DFT results

r²SCAN predicts that tetragonal ScNiBi2 (space group P4/nmm) (P = 0.5 GPa) has a DOS near E_F (about ±0.2 eV) of 0.586 states/eV per atom.
HSE predicts that hexagonal ZnAl2B6 (space group P6/mmm) has a volume of 9 Å3/atom.